When IrCu11 (No. 189) is calculated with DFT (PBEsol), the average volume per atom is 11.6 Å³/atom.
When Y2FeNiGe4 (No. 38) is calculated with DFT (r2SCAN), the K_0 is 110 GPa.
When ReNi4Pd2Zn (No. 115) is calculated with hybrid DFT (HSE06), the calculated band gap is 0.00 eV.
When La4AgS7 (No. 12) (-1.2% biaxial strain parallel to (010)) is calculated with DFT (r2SCAN), the strain energy per atom is 2.463 meV atom⁻¹ and the average of the two in-plane principal stresses (tension taken as positive) is -1.260 GPa.
When CsAgRuCl6 (No. 149) is calculated with CAM-B3LYP, the maximum site-projected spin moment is 1.577 μ_B.
When W2NiPt (No. 25) (at 2 GPa) is calculated with DFT (r2SCAN), the a-axis length is 2.695 Å, the unit cell dimension b is 4.361 Å, the c is 4.828 Å, the crystallographic density D_x is 18.19 g/cm^3, the mean NN distance is 2.679 Å and the mean bond length between the W site and its 12 nearest neighbours is 2.721 Å.
We ran SCAN0 on AlGaN2 (No. 156) (+1.2% strain applied along the [11-20] axis) and found that its calculated direct band gap is 4.698 eV.
When SrPbW2Se8 (No. 82) is calculated with hybrid DFT (HSE06), the calculated band gap is 1.24 eV.
When TaTiSi3C5 (No. 8) (+2% strain applied along the [001] axis) is calculated with SG4, the mean density of states in a window of roughly ±0.2 eV centred on E_F is 0.175 states/eV per atom.
When HfPdAu6 (No. 12) (83% unlike-species pairs, C2/m ordering) is calculated with hybrid DFT (HSE06), the calculated band gap is 0.00 eV.
When LiCoFeO3 (No. 5) is calculated with DFT (LDA), the total magnetic moment per atom is 0.18 μ_B/atom.
When Ba3Sr5Mg (No. 44) is calculated with MS1, the mean density of states in a window of roughly ±0.2 eV centred on E_F is 1.052 states/eV per atom.